First-principles data

formula  method  remark  reaction energy (each species adsorbed separately) [eV]
dissociation of adsorbed SiCl₃CH₂CHCH₂ into adsorbed CH₂CHCH₂ and SiCl₃ on the Si-terminated NiSi₂(111) surface  rev-vdW-DF2  not checked against measurements  -0.39
elementary step CH₃Br* → CH₃* + Br* on the Si-terminated (210) surface of TiSi (cell with b < c < a)  r2SCAN+rVV10//rev-vdW-DF2  not checked against measurements  -1.17
elementary step CH₃NH₂* → CH₃NH* + H* on the Si-terminated (210) surface of HfSi (cell with b < c < a)  RPBE//rev-vdW-DF2  not checked against measurements  0.60
bond scission of adsorbed H₂O that gives OH* and H* on molybdenum (321)  RPBE//rev-vdW-DF2  not checked against measurements  -1.67